Calculated properties

Calculations on AlY3N2 (P63/mmc, no. 194) with DFT-r2SCAN yield a cell volume per atom of 18.4 Å^3/atom.
Calculations on Ga4Pt5Ta4 (P-43m, no. 215) with DFT-r2SCAN yield a cell volume per atom of 17.7 Å^3/atom.
With DFT-r2SCAN, we obtain for Rh2PbO4 (Pmmn, no. 59) a cell volume per atom of 13.7 Å^3/atom.
Calculations on Mo8O15N (P1, no. 1) with DFT-PBEsol yield a cell volume per atom of 10.9 Å^3/atom.